Simulation summary

- monoclinic YLuO₃ [P2₁/m]: DFT-r2SCAN mean electron effective mass 0.87 electron masses
- Li2TaNbO6 [R-3]: DFT-PBE mean electron effective mass 0.62 electron masses
- CaCl2-type CaBr2 [Pnnm], +0.5% uniaxial strain along [010]: GLLB-SC mean electron effective mass 0.36 electron masses
- monoclinic In₄S₅Se [C2]: DFT-PBEsol mean electron effective mass 0.07 electron masses
- BaCaF4 [P4/mmm]: WC mean electron effective mass 0.62 electron masses
- BN [P63/mmc], -0.5% biaxial strain in the (0001) plane: DFT (LDA) mean electron effective mass 0.49 electron masses
- Al2O3 [Pna21]: DFT-r2SCAN mean electron effective mass 0.39 electron masses
- PbSrTi2O6 [P4/mmm], at 20 GPa: DFT-r2SCAN (remark: doubtful) mean electron effective mass 0.61 electron masses
- trigonal RbAg₃O₂ [P-3m1]: PBE+D3 mean electron effective mass 1.48 electron masses
- monoclinic SnGe₇SSe₇ [Pm]: rVV10 (remark: doubtful) mean electron effective mass 0.89 electron masses
- matlockite-type BaFCl [P4/nmm]: PW91 mean electron effective mass 0.57 electron masses
- trigonal Mg₂Cd₂HgS₅ [P3m1]: DFT-PBE mean electron effective mass 0.16 electron masses